First-principles data

1. trigonal Na₁₄Cd₂O₉ [No. 147]: r²SCAN Na phonon band center 206 cm^-1, Cd phonon band center 129 cm^-1, O phonon band center 320 cm^-1
2. tetragonal Al₂TeO₆ [No. 136], CB electrons: HSE06 + SOC Seebeck coefficient at 900 K and a carrier concentration of 1e+18 cm⁻³ -536 μV/K, Seebeck coefficient at 900 K and a carrier concentration of 1e+19 cm⁻³ -340 μV/K, Seebeck coefficient at 900 K and a carrier concentration of 1e+20 cm⁻³ -158 μV/K